Computed values

We ran MACE-MPA-0 (machine-learned potential) on Mo3Ir2Cu3 [R32] and found that its elastic constant C44 is 81.28 GPa, its Hill-averaged Poisson ratio is 0.363, its polycrystalline longitudinal sound velocity is 5.152 km/s, its polycrystalline transverse sound velocity is 2.386 km/s and its elastic-constant Debye temperature T_D is 329.9 K.

When tetragonal TaAu2Cu [P4/mmm] is calculated with PET-OMat-S (machine-learned potential), the elastic constant C44 is 78.76 GPa, the Hill-averaged Poisson ratio is 0.364, the polycrystalline longitudinal sound velocity is 3.638 km/s, the polycrystalline transverse sound velocity is 1.683 km/s and the elastic-constant Debye temperature T_D is 222.7 K.

We ran PBEsol on cubic Re3Si [Fm-3m] and found that its elastic constant C44 is 56.56 GPa, its Hill-averaged Poisson ratio is 0.427, its polycrystalline longitudinal sound velocity is 4.805 km/s, its polycrystalline transverse sound velocity is 1.715 km/s and its elastic-constant Debye temperature T_D is 241.0 K.

When tetragonal ScIrRu2 [P4/mmm] is calculated with MACE-MPA-0 (machine-learned potential), the elastic constant C44 is 115.3 GPa, the Hill-averaged Poisson ratio is 0.338, the polycrystalline longitudinal sound velocity is 5.064 km/s, the polycrystalline transverse sound velocity is 2.507 km/s and the elastic-constant Debye temperature T_D is 338.1 K.

When InGa3Al3As7 [R3m] (on the lattice of InGa3Al3P7) is calculated with PET-OMAD-S (machine-learned potential), the elastic constant C44 is 28.06 GPa, the Hill-averaged Poisson ratio is 0.361, the polycrystalline longitudinal sound velocity is 5.333 km/s, the polycrystalline transverse sound velocity is 2.488 km/s and the elastic-constant Debye temperature T_D is 302.4 K.

When hexagonal NaAuTe [P63/mmc] is calculated with PET-MAD-S 1.6 (machine-learned potential), the elastic constant C44 is 5.16 GPa, the Hill-averaged Poisson ratio is 0.352, the polycrystalline longitudinal sound velocity is 2.641 km/s, the polycrystalline transverse sound velocity is 1.261 km/s and the elastic-constant Debye temperature T_D is 141.1 K.

We ran PET-OMAD-S (machine-learned potential) on V5Ru3 [P4/mmm] and found that its elastic constant C44 is 102.0 GPa, its Hill-averaged Poisson ratio is 0.322, its polycrystalline longitudinal sound velocity is 6.391 km/s, its polycrystalline transverse sound velocity is 3.272 km/s and its elastic-constant Debye temperature T_D is 464.1 K.

When rhombohedral TlUF6 [R-3] is calculated with r2SCAN (remark: doubtful), the elastic constant C44 is 4.60 GPa, the Hill-averaged Poisson ratio is 0.301, the polycrystalline longitudinal sound velocity is 2.219 km/s, the polycrystalline transverse sound velocity is 1.185 km/s and the elastic-constant Debye temperature T_D is 153.5 K.

When hexagonal MnWC2 [P63/mmc] is calculated with SevenNet-0 (machine-learned potential), the elastic constant C44 is 108.6 GPa, the Hill-averaged Poisson ratio is 0.352, the polycrystalline longitudinal sound velocity is 6.307 km/s, the polycrystalline transverse sound velocity is 3.016 km/s and the elastic-constant Debye temperature T_D is 471.4 K.

We ran PET-OMat-S (machine-learned potential) on tetragonal ordered Cr2In0.5Ga0.5 [P4/nmm] and found that its elastic constant C44 is 89.15 GPa, its Hill-averaged Poisson ratio is 0.229, its polycrystalline longitudinal sound velocity is 5.271 km/s, its polycrystalline transverse sound velocity is 3.126 km/s and its elastic-constant Debye temperature T_D is 430.5 K.

We ran MACE-MPA-0 (machine-learned potential) on rhombohedral Ag3NO3Se [R3c] and found that its elastic constant C44 is 11.38 GPa, its Hill-averaged Poisson ratio is 0.391, its polycrystalline longitudinal sound velocity is 2.853 km/s, its polycrystalline transverse sound velocity is 1.206 km/s and its elastic-constant Debye temperature T_D is 161.6 K.

When Ba3ZnAs2O [P4/mmm] is calculated with PBEsol, the elastic constant C44 is -0.88 GPa.

When tetragonal TaRuCo2 [I4/mmm] is calculated with PET-OMat-S (machine-learned potential), the elastic constant C44 is 151.6 GPa, the Hill-averaged Poisson ratio is 0.278, the polycrystalline longitudinal sound velocity is 5.548 km/s, the polycrystalline transverse sound velocity is 3.078 km/s and the elastic-constant Debye temperature T_D is 433.8 K.

When cubic LuV4Cu3O12 [Im-3] is calculated with r2SCAN, the elastic constant C44 is 101.9 GPa, the maximum atom-resolved spin moment is 0.920 μ_B, the Hill-averaged Poisson ratio is 0.298, the polycrystalline longitudinal sound velocity is 7.732 km/s, the polycrystalline transverse sound velocity is 4.144 km/s and the elastic-constant Debye temperature T_D is 647.7 K.

We ran EAM (force field) on tetragonal MoPt2Cu [I4/mmm] and found that its elastic constant C44 is 85.30 GPa, its Hill-averaged Poisson ratio is 0.381, its polycrystalline longitudinal sound velocity is 4.138 km/s, its polycrystalline transverse sound velocity is 1.817 km/s and its elastic-constant Debye temperature T_D is 251.9 K.

We ran MACE-MPA-0 (machine-learned potential) on tetragonal WAl4 [I4/m] (remark: doubtful: the cell is unstable against strain in DFT) and found that its elastic constant C44 is 120.6 GPa, its Hill-averaged Poisson ratio is 0.259, its polycrystalline longitudinal sound velocity is 6.627 km/s, its polycrystalline transverse sound velocity is 3.781 km/s and its elastic-constant Debye temperature T_D is 511.9 K.

We ran PET-MAD-S 1.6+D3(BJ) (machine-learned potential) on Cd4BeS5 [I-4m2] and found that its elastic constant C44 is 26.05 GPa, its Hill-averaged Poisson ratio is 0.361, its polycrystalline longitudinal sound velocity is 4.553 km/s, its polycrystalline transverse sound velocity is 2.120 km/s and its elastic-constant Debye temperature T_D is 252.1 K.

When rhombohedral ZrNb3CrN5 [R3m] is calculated with MACE-MPA-0 (machine-learned potential), the elastic constant C44 is 146.5 GPa, the Hill-averaged Poisson ratio is 0.354, the polycrystalline longitudinal sound velocity is 7.259 km/s, the polycrystalline transverse sound velocity is 3.455 km/s and the elastic-constant Debye temperature T_D is 524.4 K.

When CsCl-type VRu is calculated with HSE06, the elastic constant C44 is 78.10 GPa, the Hill-averaged Poisson ratio is 0.383, the polycrystalline longitudinal sound velocity is 6.325 km/s, the polycrystalline transverse sound velocity is 2.753 km/s and the elastic-constant Debye temperature T_D is 392.8 K.

We ran MACE-MPA-0 (machine-learned potential) on trigonal MnSnCl6 [P312] (on the lattice of MgSnCl6) and found that its elastic constant C44 is 14.58 GPa, its Hill-averaged Poisson ratio is 0.279, its polycrystalline longitudinal sound velocity is 3.909 km/s, its polycrystalline transverse sound velocity is 2.163 km/s and its elastic-constant Debye temperature T_D is 247.7 K.

We ran SevenNet-l3i5 (machine-learned potential) on rhombohedral Cd6Zn [R-3] and found that its elastic constant C44 is 3.58 GPa, its Hill-averaged Poisson ratio is 0.416, its polycrystalline longitudinal sound velocity is 2.347 km/s, its polycrystalline transverse sound velocity is 0.890 km/s and its elastic-constant Debye temperature T_D is 107.1 K.

We ran SevenNet-0 (machine-learned potential) on NbZn2Co [P4/mmm] and found that its elastic constant C44 is 43.33 GPa and its Hill-averaged Poisson ratio is 0.407.

We ran SevenNet-0 (machine-learned potential) on Sc3IrO [R-3c] and found that its elastic constant C44 is 70.72 GPa, its Hill-averaged Poisson ratio is 0.259, its polycrystalline longitudinal sound velocity is 4.952 km/s, its polycrystalline transverse sound velocity is 2.823 km/s and its elastic-constant Debye temperature T_D is 375.2 K.

We ran Stillinger-Weber (force field) on tetragonal ordered Cd0.25Zn0.75Te [I-42m] and found that its elastic constant C44 is 23.22 GPa, its Hill-averaged Poisson ratio is 0.321, its polycrystalline longitudinal sound velocity is 3.714 km/s, its polycrystalline transverse sound velocity is 1.906 km/s and its elastic-constant Debye temperature T_D is 205.2 K.